According to HSE06 hybrid DFT, a V_Al^× center (site 2 of 2) in montebrasite (LiHAlPO5) (36 atoms per supercell) has a net spin magnetisation per cell of 3 μB.
According to r2SCAN meta-GGA, a S_Se center (site 2 of 2) in tetragonal La8GeSe7 (I4/mmm) (1/14 substitution) has a density of states within about 0.4 eV of the Fermi energy of 0.526 states/eV per atom.
According to mBEEF, tetragonal Mg8La (1 1 0) (I4/mmm) (6.8-Å-thick slab) has a density of states within about 0.2 eV of the Fermi energy of 0.523 states/eV per atom.
At the r²SCAN+D3(BJ) level, monoclinic Nb9AlB17 (Cm) (middle impurity pair) shows a density of states within about 0.4 eV of the Fermi energy of 0.336 states/eV per atom.
At the r2SCAN meta-GGA level, hexagonal Y2Cu2Se (P-6m2) shows a unit-cell parameter a of 4.031 Å, a lattice constant c of 7.608 Å, a D_calc of 5.954 g/cc, an average nearest-neighbor distance ⟨d_NN⟩ of 2.732 Å and a mean Se–neighbor distance (6 nearest neighbors) of 3.020 Å.
According to r²SCAN+rVV10, a Si_Al center (next to 6 Ni and 2 Ru) in trigonal RuNi2Al3 (P-3m1) (1/18 substitution) has a substitution energy E_sub of 0.40 eV.
According to HSE06 hybrid DFT, monoclinic ordered In0.125Ga0.625Al0.25As (C2) has a D_calc of 4.915 g/cc, an average nearest-neighbor distance ⟨d_NN⟩ of 2.466 Å, a unit-cell parameter a of 8.113 Å, a lattice constant b of 11.45 Å, a lattice constant c of 8.120 Å and a β (conventional cell) of 90.00 degrees.
According to HSE12, a V_Ba^× center (site 3 of 3) in monoclinic Ba3LaS4 (P2/c) (32 atoms per supercell) has a density of states within about 0.4 eV of the Fermi energy of 0.205 states/eV per atom.
At the DFT (PBEsol) level, tetragonal SnS (0 0 1) (P4/nmm) (11.5-Å-thick slab) shows an average nearest-neighbor distance ⟨d_NN⟩ of 2.577 Å, a vertical distance between the film's topmost and bottommost nuclei of 8.834 Å and a minimum nearest-neighbour distance of 2.575 Å.
At the r2SCAN meta-GGA level, hexagonal HfC (P6_3/mmc) shows a unit-cell parameter a of 3.256 Å, a lattice constant c of 5.725 Å, a D_calc of 12.03 g/cc, an average nearest-neighbor distance ⟨d_NN⟩ of 2.363 Å and a mean Hf–neighbor distance (6 nearest neighbors) of 2.363 Å. Measurements on HfC (cubic, Fm-3m) find a density of 12.7 g/cm³.
According to r²SCAN+D3(BJ), tetragonal ordered In0.2Al0.8P0.2Sb0.8 (I-4) has a hole conductivity effective mass (directional harmonic mean) of 0.238 m₀.
According to HSE06+D3, monoclinic ZrPt2S6 (C2/m) has a volume of 20.3 Å³/atom.